| Compound | System | Theory | Remark | Result |
|---|---|---|---|---|
| gaseous CH3I | 10 Pa in 100 Pa of N2 | unimolecular rate theory on CCSD(T)//PBE0-D3(BJ) | the same calculation in ωB97M-V missed its lab check on main-group rates | common logarithm of the upper bound to the total one-step unimolecular thermal decomposition rate in s⁻¹ at 100 °C -20.0; common logarithm of the upper bound to the total one-step unimolecular thermal decomposition rate in s⁻¹ at 200 °C -13.4; common logarithm of the upper bound to the total one-step unimolecular thermal decomposition rate in s⁻¹ at 300 °C -9.1; common logarithm of the upper bound to the total one-step unimolecular thermal decomposition rate in s⁻¹ at 400 °C -6.1; temperature for an upper-limit total one-step unimolecular decomposition rate of 0.01 s⁻¹ 620 °C |
| gaseous Al(iPr-amd)(CH3)2 | 10 Pa in 100 Pa of N2, iPr-amd: N,N'-diisopropylacetamidinate | unimolecular rate theory on ωB97M-V//PBE0-D3(BJ) | this method missed its lab check on main-group rates | common logarithm of the upper bound to the total one-step unimolecular thermal decomposition rate in s⁻¹ at 100 °C -22.2; common logarithm of the upper bound to the total one-step unimolecular thermal decomposition rate in s⁻¹ at 200 °C -14.6; common logarithm of the upper bound to the total one-step unimolecular thermal decomposition rate in s⁻¹ at 300 °C -9.4; common logarithm of the upper bound to the total one-step unimolecular thermal decomposition rate in s⁻¹ at 400 °C -5.4; temperature for an upper-limit total one-step unimolecular decomposition rate of 0.01 s⁻¹ 505 °C |
| gaseous Ru(Me-amd)2(CO)2 | 10 Pa in 100 Pa of N2, Me-amd: N,N'-dimethylacetamidinate | unimolecular rate theory on PBE0-D3(BJ) | the same calculation in ωB97M-V missed its lab check on main-group rates | common logarithm of the upper bound to the total one-step unimolecular thermal decomposition rate in s⁻¹ at 100 °C -6.9; common logarithm of the upper bound to the total one-step unimolecular thermal decomposition rate in s⁻¹ at 200 °C -1.3; common logarithm of the upper bound to the total one-step unimolecular thermal decomposition rate in s⁻¹ at 300 °C 2.1; common logarithm of the upper bound to the total one-step unimolecular thermal decomposition rate in s⁻¹ at 400 °C 4.5; temperature for an upper-limit total one-step unimolecular decomposition rate of 0.01 s⁻¹ 185 °C |
| gaseous Al(MeCp) | 10 Pa diluted in 100 Pa N2 | unimolecular rate theory on ωB97M-V//PBE0-D3(BJ) | this method missed its lab check on main-group rates | common logarithm of the upper bound to the total one-step unimolecular thermal decomposition rate in s⁻¹ at 100 °C -37.3; common logarithm of the upper bound to the total one-step unimolecular thermal decomposition rate in s⁻¹ at 200 °C -25.7; common logarithm of the upper bound to the total one-step unimolecular thermal decomposition rate in s⁻¹ at 300 °C -18.2; common logarithm of the upper bound to the total one-step unimolecular thermal decomposition rate in s⁻¹ at 400 °C -12.9; temperature for an upper-limit total one-step unimolecular decomposition rate of 0.01 s⁻¹ 780 °C |
| gaseous Ni(EtCp)2 | 10 Pa diluted in 100 Pa N2 | unimolecular rate theory on ωB97M(2)//PBE0-D3(BJ) | the same calculation in ωB97M-V missed its lab check on main-group rates | common logarithm of the upper bound to the total one-step unimolecular thermal decomposition rate in s⁻¹ at 100 °C -19.1; common logarithm of the upper bound to the total one-step unimolecular thermal decomposition rate in s⁻¹ at 200 °C -11.2; common logarithm of the upper bound to the total one-step unimolecular thermal decomposition rate in s⁻¹ at 300 °C -6.0; common logarithm of the upper bound to the total one-step unimolecular thermal decomposition rate in s⁻¹ at 400 °C -2.4; temperature for an upper-limit total one-step unimolecular decomposition rate of 0.01 s⁻¹ 415 °C |
| gaseous cyclo[C(CH2CH3)CH2CH2CH2CH] | 10 Pa in 100 Pa of N2 | unimolecular rate theory on PBE0-D3(BJ) | the same calculation in ωB97M-V missed its lab check on main-group rates; faster routes may be missing | common logarithm of the upper bound to the total one-step unimolecular thermal decomposition rate in s⁻¹ at 100 °C -20.3; common logarithm of the upper bound to the total one-step unimolecular thermal decomposition rate in s⁻¹ at 200 °C -13.2; common logarithm of the upper bound to the total one-step unimolecular thermal decomposition rate in s⁻¹ at 300 °C -8.4; common logarithm of the upper bound to the total one-step unimolecular thermal decomposition rate in s⁻¹ at 400 °C -4.5; temperature for an upper-limit total one-step unimolecular decomposition rate of 0.01 s⁻¹ 480 °C |
| gaseous WCl3 | 10 Pa diluted in 100 Pa N2 | unimolecular rate theory on PBE0-D3(BJ) | the same calculation in ωB97M-V missed its lab check on main-group rates; a ground state's spin is unsure | common logarithm of the upper bound to the total one-step unimolecular thermal decomposition rate in s⁻¹ at 100 °C -45.2; common logarithm of the upper bound to the total one-step unimolecular thermal decomposition rate in s⁻¹ at 200 °C -33.0; common logarithm of the upper bound to the total one-step unimolecular thermal decomposition rate in s⁻¹ at 300 °C -25.0; common logarithm of the upper bound to the total one-step unimolecular thermal decomposition rate in s⁻¹ at 400 °C -19.5 |
| gaseous P(CH3)3 | 10 Pa diluted in 100 Pa N2 | unimolecular rate theory on CCSD(T)//PBE0-D3(BJ) | the same calculation in ωB97M-V missed its lab check on main-group rates | common logarithm of the upper bound to the total one-step unimolecular thermal decomposition rate in s⁻¹ at 100 °C -23.6; common logarithm of the upper bound to the total one-step unimolecular thermal decomposition rate in s⁻¹ at 200 °C -14.6; common logarithm of the upper bound to the total one-step unimolecular thermal decomposition rate in s⁻¹ at 300 °C -8.8; common logarithm of the upper bound to the total one-step unimolecular thermal decomposition rate in s⁻¹ at 400 °C -4.7; temperature for an upper-limit total one-step unimolecular decomposition rate of 0.01 s⁻¹ 490 °C |
| gaseous SiCl2 | 10 Pa diluted in 100 Pa N2 | unimolecular rate theory on ωB97M(2)//PBE0-D3(BJ) | the same calculation in ωB97M-V missed its lab check on main-group rates | common logarithm of the upper bound to the total one-step unimolecular thermal decomposition rate in s⁻¹ at 100 °C -50.5; common logarithm of the upper bound to the total one-step unimolecular thermal decomposition rate in s⁻¹ at 200 °C -37.8; common logarithm of the upper bound to the total one-step unimolecular thermal decomposition rate in s⁻¹ at 300 °C -29.5; common logarithm of the upper bound to the total one-step unimolecular thermal decomposition rate in s⁻¹ at 400 °C -23.8 |
| gaseous CH3NNH | 10 Pa diluted in 100 Pa N2 | unimolecular rate theory on PBE0-D3(BJ) | the same calculation in ωB97M-V missed its lab check on main-group rates | common logarithm of the upper bound to the total one-step unimolecular thermal decomposition rate in s⁻¹ at 100 °C -14.9; common logarithm of the upper bound to the total one-step unimolecular thermal decomposition rate in s⁻¹ at 200 °C -9.0; common logarithm of the upper bound to the total one-step unimolecular thermal decomposition rate in s⁻¹ at 300 °C -5.2; common logarithm of the upper bound to the total one-step unimolecular thermal decomposition rate in s⁻¹ at 400 °C -2.6; temperature for an upper-limit total one-step unimolecular decomposition rate of 0.01 s⁻¹ 430 °C |
| gaseous SiO | 10 Pa diluted in 100 Pa N2 | unimolecular rate theory on ωB97M-V//PBE0-D3(BJ) | this method missed its lab check on main-group rates | common logarithm of the upper bound to the total one-step unimolecular thermal decomposition rate in s⁻¹ at 100 °C -104.3; common logarithm of the upper bound to the total one-step unimolecular thermal decomposition rate in s⁻¹ at 200 °C -80.8; common logarithm of the upper bound to the total one-step unimolecular thermal decomposition rate in s⁻¹ at 300 °C -65.5; common logarithm of the upper bound to the total one-step unimolecular thermal decomposition rate in s⁻¹ at 400 °C -54.8 |
| gaseous CH3C(CH2)NH2 | 10 Pa in 100 Pa of N2 | unimolecular rate theory on ωB97M-V//PBE0-D3(BJ) | this method missed its lab check on main-group rates; faster routes may be missing | common logarithm of the upper bound to the total one-step unimolecular thermal decomposition rate in s⁻¹ at 100 °C -35.7; common logarithm of the upper bound to the total one-step unimolecular thermal decomposition rate in s⁻¹ at 200 °C -24.6; common logarithm of the upper bound to the total one-step unimolecular thermal decomposition rate in s⁻¹ at 300 °C -17.4; common logarithm of the upper bound to the total one-step unimolecular thermal decomposition rate in s⁻¹ at 400 °C -12.3; temperature for an upper-limit total one-step unimolecular decomposition rate of 0.01 s⁻¹ 760 °C |
| gaseous Mo(CH2CHCH2)4 | 10 Pa diluted in 100 Pa N2 | unimolecular rate theory on r2SCAN-D4//PBE0-D3(BJ) | the same calculation in ωB97M-V missed its lab check on main-group rates | common logarithm of the upper bound to the total one-step unimolecular thermal decomposition rate in s⁻¹ at 100 °C -1.9; common logarithm of the upper bound to the total one-step unimolecular thermal decomposition rate in s⁻¹ at 200 °C 3.1; common logarithm of the upper bound to the total one-step unimolecular thermal decomposition rate in s⁻¹ at 300 °C 5.7; common logarithm of the upper bound to the total one-step unimolecular thermal decomposition rate in s⁻¹ at 400 °C 6.5; temperature for an upper-limit total one-step unimolecular decomposition rate of 0.01 s⁻¹ 100 °C |
| gaseous SiCl3F | 10 Pa diluted in 100 Pa N2 | unimolecular rate theory on ωB97M(2)//PBE0-D3(BJ) | the same calculation in ωB97M-V missed its lab check on main-group rates | common logarithm of the upper bound to the total one-step unimolecular thermal decomposition rate in s⁻¹ at 100 °C -48.4; common logarithm of the upper bound to the total one-step unimolecular thermal decomposition rate in s⁻¹ at 200 °C -34.8; common logarithm of the upper bound to the total one-step unimolecular thermal decomposition rate in s⁻¹ at 300 °C -26.1; common logarithm of the upper bound to the total one-step unimolecular thermal decomposition rate in s⁻¹ at 400 °C -20.1 |
| gaseous Rh(MeCp)(chd) | 10 Pa in 100 Pa of N2, chd: 1,3-cyclohexadiene | unimolecular rate theory on CCSD(T)//PBE0-D3(BJ) | the same calculation in ωB97M-V missed its lab check on main-group rates; faster routes may be missing; the fastest channel needs a change of spin, so may be far slower | common logarithm of the upper bound to the total one-step unimolecular thermal decomposition rate in s⁻¹ at 100 °C -29.9; common logarithm of the upper bound to the total one-step unimolecular thermal decomposition rate in s⁻¹ at 200 °C -19.2; common logarithm of the upper bound to the total one-step unimolecular thermal decomposition rate in s⁻¹ at 300 °C -12.2; common logarithm of the upper bound to the total one-step unimolecular thermal decomposition rate in s⁻¹ at 400 °C -7.3; temperature for an upper-limit total one-step unimolecular decomposition rate of 0.01 s⁻¹ 555 °C |
| gaseous MoOCl3 | 10 Pa diluted in 100 Pa N2 | unimolecular rate theory on ωB97M(2)//PBE0-D3(BJ) | the same calculation in ωB97M-V missed its lab check on main-group rates; faster routes may be missing | common logarithm of the upper bound to the total one-step unimolecular thermal decomposition rate in s⁻¹ at 100 °C -30.6; common logarithm of the upper bound to the total one-step unimolecular thermal decomposition rate in s⁻¹ at 200 °C -19.8; common logarithm of the upper bound to the total one-step unimolecular thermal decomposition rate in s⁻¹ at 300 °C -13.9; common logarithm of the upper bound to the total one-step unimolecular thermal decomposition rate in s⁻¹ at 400 °C -9.8; temperature for an upper-limit total one-step unimolecular decomposition rate of 0.01 s⁻¹ 775 °C |
| gaseous RuO2 | 10 Pa diluted in 100 Pa N2 | unimolecular rate theory on ωB97M(2)//PBE0-D3(BJ) | the same calculation in ωB97M-V missed its lab check on main-group rates; the fastest channel needs a change of spin, so may be far slower; far from the other functionals; spin-orbit coupling is treated only roughly | common logarithm of the upper bound to the total one-step unimolecular thermal decomposition rate in s⁻¹ at 100 °C -69.2; common logarithm of the upper bound to the total one-step unimolecular thermal decomposition rate in s⁻¹ at 200 °C -52.5; common logarithm of the upper bound to the total one-step unimolecular thermal decomposition rate in s⁻¹ at 300 °C -41.7; common logarithm of the upper bound to the total one-step unimolecular thermal decomposition rate in s⁻¹ at 400 °C -34.1 |
| gaseous Al(CH2CHCH2)Cl2 | 10 Pa diluted in 100 Pa N2 | unimolecular rate theory on CCSD(T)//PBE0-D3(BJ) | the same calculation in ωB97M-V missed its lab check on main-group rates | common logarithm of the upper bound to the total one-step unimolecular thermal decomposition rate in s⁻¹ at 100 °C -14.9; common logarithm of the upper bound to the total one-step unimolecular thermal decomposition rate in s⁻¹ at 200 °C -9.0; common logarithm of the upper bound to the total one-step unimolecular thermal decomposition rate in s⁻¹ at 300 °C -5.2; common logarithm of the upper bound to the total one-step unimolecular thermal decomposition rate in s⁻¹ at 400 °C -2.4; temperature for an upper-limit total one-step unimolecular decomposition rate of 0.01 s⁻¹ 415 °C |
| gaseous CH3CHNC(CH3)NC(CH2)CH3 | 10 Pa diluted in 100 Pa N2 | unimolecular rate theory on PBE0-D3(BJ) | the same calculation in ωB97M-V missed its lab check on main-group rates; faster routes may be missing | common logarithm of the upper bound to the total one-step unimolecular thermal decomposition rate in s⁻¹ at 100 °C -24.7; common logarithm of the upper bound to the total one-step unimolecular thermal decomposition rate in s⁻¹ at 200 °C -15.2; common logarithm of the upper bound to the total one-step unimolecular thermal decomposition rate in s⁻¹ at 300 °C -9.0; common logarithm of the upper bound to the total one-step unimolecular thermal decomposition rate in s⁻¹ at 400 °C -4.7; temperature for an upper-limit total one-step unimolecular decomposition rate of 0.01 s⁻¹ 480 °C |
| gaseous MoOF3 | 10 Pa in 100 Pa of N2 | unimolecular rate theory on CCSD(T)//PBE0-D3(BJ) | the same calculation in ωB97M-V missed its lab check on main-group rates | common logarithm of the upper bound to the total one-step unimolecular thermal decomposition rate in s⁻¹ at 100 °C -45.1; common logarithm of the upper bound to the total one-step unimolecular thermal decomposition rate in s⁻¹ at 200 °C -32.2; common logarithm of the upper bound to the total one-step unimolecular thermal decomposition rate in s⁻¹ at 300 °C -23.9; common logarithm of the upper bound to the total one-step unimolecular thermal decomposition rate in s⁻¹ at 400 °C -18.1 |
| gaseous WO2Br2 | 10 Pa diluted in 100 Pa N2 | unimolecular rate theory on r2SCAN-D4//PBE0-D3(BJ) | the same calculation in ωB97M-V missed its lab check on main-group rates | common logarithm of the upper bound to the total one-step unimolecular thermal decomposition rate in s⁻¹ at 100 °C -37.9; common logarithm of the upper bound to the total one-step unimolecular thermal decomposition rate in s⁻¹ at 200 °C -26.7; common logarithm of the upper bound to the total one-step unimolecular thermal decomposition rate in s⁻¹ at 300 °C -19.6; common logarithm of the upper bound to the total one-step unimolecular thermal decomposition rate in s⁻¹ at 400 °C -14.6 |
| gaseous Ir(CH2CHCHCH2)Cp | 10 Pa diluted in 100 Pa N2 | unimolecular rate theory on CCSD(T)//PBE0-D3(BJ) | the same calculation in ωB97M-V missed its lab check on main-group rates; the fastest channel needs a change of spin, so may be far slower | common logarithm of the upper bound to the total one-step unimolecular thermal decomposition rate in s⁻¹ at 100 °C -40.5; common logarithm of the upper bound to the total one-step unimolecular thermal decomposition rate in s⁻¹ at 200 °C -28.2; common logarithm of the upper bound to the total one-step unimolecular thermal decomposition rate in s⁻¹ at 300 °C -20.2; common logarithm of the upper bound to the total one-step unimolecular thermal decomposition rate in s⁻¹ at 400 °C -14.5; temperature for an upper-limit total one-step unimolecular decomposition rate of 0.01 s⁻¹ 795 °C |
| gaseous WO2I2 | 10 Pa diluted in 100 Pa N2 | unimolecular rate theory on r2SCAN-D4//PBE0-D3(BJ) | the same calculation in ωB97M-V missed its lab check on main-group rates | common logarithm of the upper bound to the total one-step unimolecular thermal decomposition rate in s⁻¹ at 100 °C -27.7; common logarithm of the upper bound to the total one-step unimolecular thermal decomposition rate in s⁻¹ at 200 °C -18.8; common logarithm of the upper bound to the total one-step unimolecular thermal decomposition rate in s⁻¹ at 300 °C -13.2; common logarithm of the upper bound to the total one-step unimolecular thermal decomposition rate in s⁻¹ at 400 °C -9.3; temperature for an upper-limit total one-step unimolecular decomposition rate of 0.01 s⁻¹ 755 °C |
| gaseous PtF5 | 10 Pa diluted in 100 Pa N2 | unimolecular rate theory on ωB97M-V//PBE0-D3(BJ) | this method missed its lab check on main-group rates; unsure, as CCSD(T) disagrees; spin-orbit coupling is treated only roughly | common logarithm of the upper bound to the total one-step unimolecular thermal decomposition rate in s⁻¹ at 100 °C -2.6; common logarithm of the upper bound to the total one-step unimolecular thermal decomposition rate in s⁻¹ at 200 °C 0.5; common logarithm of the upper bound to the total one-step unimolecular thermal decomposition rate in s⁻¹ at 300 °C 2.4; common logarithm of the upper bound to the total one-step unimolecular thermal decomposition rate in s⁻¹ at 400 °C 3.6; temperature for an upper-limit total one-step unimolecular decomposition rate of 0.01 s⁻¹ 115 °C |
| gaseous Cu(hfac)(cod) | 10 Pa in 100 Pa of N2, cod: 1,5-cyclooctadiene, hfac: hexafluoroacetylacetonate | unimolecular rate theory on r2SCAN-D4//PBE0-D3(BJ) | the same calculation in ωB97M-V missed its lab check on main-group rates; faster routes may be missing | common logarithm of the upper bound to the total one-step unimolecular thermal decomposition rate in s⁻¹ at 100 °C -11.0; common logarithm of the upper bound to the total one-step unimolecular thermal decomposition rate in s⁻¹ at 200 °C -4.5; common logarithm of the upper bound to the total one-step unimolecular thermal decomposition rate in s⁻¹ at 300 °C -0.3; common logarithm of the upper bound to the total one-step unimolecular thermal decomposition rate in s⁻¹ at 400 °C 2.7; temperature for an upper-limit total one-step unimolecular decomposition rate of 0.01 s⁻¹ 255 °C |
| gaseous SiCl3CH2CHCH2 | 10 Pa diluted in 100 Pa N2 | unimolecular rate theory on r2SCAN-D4//PBE0-D3(BJ) | the same calculation in ωB97M-V missed its lab check on main-group rates; faster routes may be missing | common logarithm of the upper bound to the total one-step unimolecular thermal decomposition rate in s⁻¹ at 100 °C -20.7; common logarithm of the upper bound to the total one-step unimolecular thermal decomposition rate in s⁻¹ at 200 °C -12.3; common logarithm of the upper bound to the total one-step unimolecular thermal decomposition rate in s⁻¹ at 300 °C -6.8; common logarithm of the upper bound to the total one-step unimolecular thermal decomposition rate in s⁻¹ at 400 °C -3.0; temperature for an upper-limit total one-step unimolecular decomposition rate of 0.01 s⁻¹ 435 °C |
| gaseous Ti(CH3)Cl3 | 10 Pa diluted in 100 Pa N2 | unimolecular rate theory on r2SCAN-D4//PBE0-D3(BJ) | the same calculation in ωB97M-V missed its lab check on main-group rates | common logarithm of the upper bound to the total one-step unimolecular thermal decomposition rate in s⁻¹ at 100 °C -13.6; common logarithm of the upper bound to the total one-step unimolecular thermal decomposition rate in s⁻¹ at 200 °C -7.2; common logarithm of the upper bound to the total one-step unimolecular thermal decomposition rate in s⁻¹ at 300 °C -3.2; common logarithm of the upper bound to the total one-step unimolecular thermal decomposition rate in s⁻¹ at 400 °C -0.7; temperature for an upper-limit total one-step unimolecular decomposition rate of 0.01 s⁻¹ 345 °C |
| gaseous CH3CH2NHCH3 | 10 Pa diluted in 100 Pa N2 | unimolecular rate theory on ωB97M(2)//PBE0-D3(BJ) | the same calculation in ωB97M-V missed its lab check on main-group rates | common logarithm of the upper bound to the total one-step unimolecular thermal decomposition rate in s⁻¹ at 100 °C -26.0; common logarithm of the upper bound to the total one-step unimolecular thermal decomposition rate in s⁻¹ at 200 °C -17.7; common logarithm of the upper bound to the total one-step unimolecular thermal decomposition rate in s⁻¹ at 300 °C -12.0; common logarithm of the upper bound to the total one-step unimolecular thermal decomposition rate in s⁻¹ at 400 °C -7.6; temperature for an upper-limit total one-step unimolecular decomposition rate of 0.01 s⁻¹ 580 °C |
| gaseous SiI2 | 10 Pa diluted in 100 Pa N2 | unimolecular rate theory on CCSD(T)//PBE0-D3(BJ) | the same calculation in ωB97M-V missed its lab check on main-group rates | common logarithm of the upper bound to the total one-step unimolecular thermal decomposition rate in s⁻¹ at 100 °C -27.0; common logarithm of the upper bound to the total one-step unimolecular thermal decomposition rate in s⁻¹ at 200 °C -19.3; common logarithm of the upper bound to the total one-step unimolecular thermal decomposition rate in s⁻¹ at 300 °C -14.4; common logarithm of the upper bound to the total one-step unimolecular thermal decomposition rate in s⁻¹ at 400 °C -10.9 |
| gaseous MoO2F | 10 Pa in 100 Pa of N2 | unimolecular rate theory on CCSD(T)//PBE0-D3(BJ) | the same calculation in ωB97M-V missed its lab check on main-group rates; a large T1 diagnostic | common logarithm of the upper bound to the total one-step unimolecular thermal decomposition rate in s⁻¹ at 100 °C -64.8; common logarithm of the upper bound to the total one-step unimolecular thermal decomposition rate in s⁻¹ at 200 °C -48.4; common logarithm of the upper bound to the total one-step unimolecular thermal decomposition rate in s⁻¹ at 300 °C -37.7; common logarithm of the upper bound to the total one-step unimolecular thermal decomposition rate in s⁻¹ at 400 °C -30.2 |
| gaseous Ru(cymene)(tmm) | 10 Pa in 100 Pa of N2, cymene: p-cymene, tmm: trimethylenemethane | unimolecular rate theory on ωB97M-V//PBE0-D3(BJ) | this method missed its lab check on main-group rates; unsure, as CCSD(T) disagrees | common logarithm of the upper bound to the total one-step unimolecular thermal decomposition rate in s⁻¹ at 100 °C -21.1; common logarithm of the upper bound to the total one-step unimolecular thermal decomposition rate in s⁻¹ at 200 °C -12.5; common logarithm of the upper bound to the total one-step unimolecular thermal decomposition rate in s⁻¹ at 300 °C -6.8; common logarithm of the upper bound to the total one-step unimolecular thermal decomposition rate in s⁻¹ at 400 °C -2.9; temperature for an upper-limit total one-step unimolecular decomposition rate of 0.01 s⁻¹ 430 °C |
| gaseous CH2CHNCH2 | 10 Pa diluted in 100 Pa N2 | unimolecular rate theory on r2SCAN-D4//PBE0-D3(BJ) | the same calculation in ωB97M-V missed its lab check on main-group rates; faster routes may be missing | common logarithm of the upper bound to the total one-step unimolecular thermal decomposition rate in s⁻¹ at 100 °C -28.8; common logarithm of the upper bound to the total one-step unimolecular thermal decomposition rate in s⁻¹ at 200 °C -19.0; common logarithm of the upper bound to the total one-step unimolecular thermal decomposition rate in s⁻¹ at 300 °C -12.7; common logarithm of the upper bound to the total one-step unimolecular thermal decomposition rate in s⁻¹ at 400 °C -8.4; temperature for an upper-limit total one-step unimolecular decomposition rate of 0.01 s⁻¹ 655 °C |